tetragonal SrTiO3, (1 0 0) face, thickness t = 8.2 Å | PBE (remark: doubtful: it includes the strain energy of another functional's geometry) | surface energy: 0.99 J/m2
Ta2WMo2 [Fmmm], (010) surface, 9.1 Å film | PBEsol | surface energy: 2.97 J/m2